{"formula": "HoMn4P2", "sg": "P42/mnm", "xc": "DFT-PBE", "volume [Å³/atom]": 12.9}
{"formula": "LaIr3Si2", "sg": "P6/mmm", "xc": "DFT-PBEsol", "volume [Å³/atom]": 16.6}